Formula & Symmetry & Case & Theory & Remark & Result \\
\hline
orthorhombic CsCuO & Cmcm & temperature: 300 & Boltzmann equation in the hybrid HSE06 & - & mean width of the phonons, as a share of their frequency, at 300 K by the Boltzmann equation in HSE06 9.91 % \\
orthorhombic CaCuPt$_{2}$O$_{6}$ & Cmmm & temperature: 300 & Boltzmann equation in the hybrid HSE06 & - & mean width of the phonons, as a share of their frequency, at 300 K by the Boltzmann equation in HSE06 0.68 %; share of the lattice thermal conductivity that is tunnelling between modes at 300 K by the Boltzmann equation in HSE06 0.44 % \\
rhombohedral NiMnO$_{2}$ & R$\bar{3}$m & temperature: 300, grain: 20 & Boltzmann equation in the hybrid HSE06 & - & mean width of the phonons, as a share of their frequency, at 300 K by the Boltzmann equation in HSE06 2.78 %; share of the lattice thermal conductivity that is tunnelling between modes at 300 K by the Boltzmann equation in HSE06 1.89 % \\
RbMoBr4 & P21/c & temperature: 300 & Boltzmann equation in the hybrid HSE06 & - & mean width of the phonons, as a share of their frequency, at 300 K by the Boltzmann equation in HSE06 9.11 % \\
monoclinic Cs$_{2}$BaW$_{2}$O$_{8}$ & C2/c & temperature: 300 & Boltzmann equation in the hybrid HSE06 & - & mean width of the phonons, as a share of their frequency, at 300 K by the Boltzmann equation in HSE06 11.88 % \\
rhombohedral Cr$_{4}$Al & R$\bar{3}$m & temperature: 300 & Boltzmann equation in the hybrid HSE06 & relaxed again to a volume 8% larger than its try's & mean width of the phonons, as a share of their frequency, at 300 K by the Boltzmann equation in HSE06 0.20 %; share of the lattice thermal conductivity that is tunnelling between modes at 300 K by the Boltzmann equation in HSE06 0.00 % \\
tetragonal Ba$_{4}$GaAl$_{5}$MoO$_{16}$ & I$\bar{4}$m2 & temperature: 300 & Boltzmann equation in the hybrid HSE06 & - & mean width of the phonons, as a share of their frequency, at 300 K by the Boltzmann equation in HSE06 16.85 % \\
tetragonal SrV$_{4}$O$_{9}$ & P4/n & temperature: 300 & Boltzmann equation in the hybrid HSE06 & - & mean width of the phonons, as a share of their frequency, at 300 K by the Boltzmann equation in HSE06 1.39 %; share of the lattice thermal conductivity that is tunnelling between modes at 300 K by the Boltzmann equation in HSE06 6.25 % \\
orthorhombic ZnTeO$_{4}$ & Cmmm & temperature: 300 & Boltzmann equation in the hybrid HSE06 & - & mean width of the phonons, as a share of their frequency, at 300 K by the Boltzmann equation in HSE06 9.64 % \\
rhombohedral GaCrF$_{6}$ & R$\bar{3}$ & temperature: 300 & Boltzmann equation in the hybrid HSE06 & - & mean width of the phonons, as a share of their frequency, at 300 K by the Boltzmann equation in HSE06 1.92 %; share of the lattice thermal conductivity that is tunnelling between modes at 300 K by the Boltzmann equation in HSE06 4.29 % \\
cubic nickel orthosilicate & Fd$\bar{3}$m & temperature: 300 & Boltzmann equation in the hybrid HSE06 & - & mean width of the phonons, as a share of their frequency, at 300 K by the Boltzmann equation in HSE06 1.00 %; share of the lattice thermal conductivity that is tunnelling between modes at 300 K by the Boltzmann equation in HSE06 1.73 % \\
monoclinic FePtSb$_{6}$ & C2/m & temperature: 300, grain: 50 & Boltzmann equation in the hybrid HSE06 & - & mean width of the phonons, as a share of their frequency, at 300 K by the Boltzmann equation in HSE06 0.31 %; share of the lattice thermal conductivity that is tunnelling between modes at 300 K by the Boltzmann equation in HSE06 0.49 % \\